Simulation summary

According to r²SCAN+rVV10, Ho3GeTe2 (Fddd) has a crystallographic density D_x of 8.39 g/cm3, a decomposition energy ΔE_d (compound minus competing phases) of -29 meV/atom and a total DOS at the Fermi energy of 0.31 per eV per atom.

According to r²SCAN+rVV10, ordered Hg₀.₅Cd₀.₅Te₀.₅S₀.₅ (Pmc2₁) has a crystallographic density D_x of 6.60 g/cm3, a decomposition energy ΔE_d (compound minus competing phases) of 86 meV/atom and a crystal binding energy relative to isolated atoms of 2.28 eV per atom.

At the r²SCAN level, PtAu₂ (P-3m1) shows a crystallographic density D_x of 19.56 g/cm3, a decomposition energy ΔE_d (compound minus competing phases) of 15 meV/atom, a crystal binding energy relative to isolated atoms of 4.13 eV per atom and a total DOS at the Fermi energy of 0.41 per eV per atom.

Experimentally, BiPO4 (P21/m) has a density of 6.323 g/cm³. According to r²SCAN, monazite-type bismuth phosphate (P2₁/c) (no spin) has a crystallographic density D_x of 6.79 g/cm3 and a crystal binding energy relative to isolated atoms of 4.93 eV per atom.

According to r²SCAN, Ta₅Mo₃ (Im-3m) has a crystallographic density D_x of 14.61 g/cm3, a decomposition energy ΔE_d (compound minus competing phases) of 47 meV/atom, a crystal binding energy relative to isolated atoms of 7.21 eV per atom and a total DOS at the Fermi energy of 1.02 per eV per atom.

At the r²SCAN+rVV10 level, La₆WO₁₂ (R-3) shows a crystallographic density D_x of 6.67 g/cm3, a decomposition energy ΔE_d (compound minus competing phases) of -9 meV/atom and a crystal binding energy relative to isolated atoms of 7.11 eV per atom.

At the r²SCAN level, Al28C21P (R3) (no spin) shows a crystallographic density D_x of 3.02 g/cm3, a crystal binding energy relative to isolated atoms of 5.34 eV per atom and a total DOS at the Fermi energy of 0.175 per eV per atom.

According to r²SCAN+rVV10, BiSbTe3 (R3m) has a crystallographic density D_x of 6.98 g/cm3, a decomposition energy ΔE_d (compound minus competing phases) of 4 meV/atom and a crystal binding energy relative to isolated atoms of 2.77 eV per atom.

At the r²SCAN level, MgGa2SiN4 (Pmn21) shows a crystallographic density D_x of 4.69 g/cm3, a decomposition energy ΔE_d (compound minus competing phases) of 6 meV/atom and a crystal binding energy relative to isolated atoms of 4.91 eV per atom.

Experiment gives Ti(NO3)4 (P21/c) a density of 2.16 g/cm³. According to r²SCAN+rVV10, Ti(NO3)4 (P21/c) has a crystallographic density D_x of 2.37 g/cm3, a decomposition energy ΔE_d (compound minus competing phases) of -38 meV/atom and a crystal binding energy relative to isolated atoms of 4.24 eV per atom.

According to r²SCAN+rVV10, AgPd2Se4 (P2/m) has a crystallographic density D_x of 6.92 g/cm3, a decomposition energy ΔE_d (compound minus competing phases) of 25 meV/atom, a crystal binding energy relative to isolated atoms of 3.52 eV per atom and a total DOS at the Fermi energy of 0.09 per eV per atom.

According to r²SCAN, Ba₂Zr₇O₁₆ (R-3) has a crystallographic density D_x of 5.89 g/cm3, a decomposition energy ΔE_d (compound minus competing phases) of 34 meV/atom and a crystal binding energy relative to isolated atoms of 7.22 eV per atom.